amorphous As35In17Se48 by r2SCAN+rVV10 (remark: a learned potential made the glass) -> harmonic phonon specific heat at 100 K 0.213 kJ/(kg K), harmonic phonon specific heat at 150 K 0.252 kJ/(kg K), harmonic phonon specific heat at 200 K 0.270 kJ/(kg K), harmonic phonon specific heat at 250 K 0.279 kJ/(kg K), harmonic phonon specific heat at 300 K 0.285 kJ/(kg K), harmonic phonon specific heat at 400 K 0.291 kJ/(kg K)